First-principles data

SevenNet-0 (machine-learned potential) predicts that Ba2O6PbTi in Amm2 (+3% biaxial strain in the (001) plane) has a volume of 15.9 Å³ per atom.
LDA gives In3SSe2 in Cm (-1% biaxial strain in the (100) plane) a volume of 26.8 Å³ per atom.